We ran SevenNet-0 (machine-learned potential) on Cd incorporated on the Ta sublattice in gamma-Ba4Ta2O9 (space group P63/m) (substituted fraction x = 1/4) and found that its substitution energy is 11.54 eV.